Calculated properties

| crystal | system | method | remark | result |
|---|---|---|---|---|
| reactant complex of the gas-phase protolysis WH2Cp2 + CH3OH → WH2(CH3O)Cp + CpH | spin singlet | ωB97X-D3(BJ) | - | entropy relative to the separated reactants at 298 K and 1 bar -131.3 J/(mol K); net charge of the first reactant fragment from Hirshfeld population analysis 0.08 e |
| gaseous Zn(StBu) | name: (tert-butanethiolato)zinc | ωB97M-V//ωB97X-D3(BJ) | not checked against measurements | adiabatic electron affinity EA_ad 1.69 eV |
| reaction 69/4 Mo3Si(s) + Mo(C6H6)2(g) → 23/4 Mo5Si3(s) + 12 Mo2C(s) + 6 H2(g) | - | optB88-vdW//rev-vdW-DF2 | this method missed its lab check, putting depositions too far uphill | ΔE_rxn (electronic) -4.67 eV; reaction free energy at 200 °C with each gas at 1 bar -9.25 eV; reaction free energy at 300 °C with each gas at 1 bar -9.89 eV; reaction free energy at 400 °C with each gas at 1 bar -10.55 eV |
| α-cristobalite SiO2(101) with 4.9 single silanols per nm² | band of the torsion of OH bonded to Si (one mode per cell) at the reacting site after the step O-H* + Si(nPr)(OMe)3 → O-Si(nPr)(OMe)2* + MeOH, 1.6 nm² cell | r²SCAN+rVV10 | such values missed their lab check in r2SCAN+rVV10; the product may have lower forms | vibrational frequency in the harmonic approximation 841 cm⁻¹ |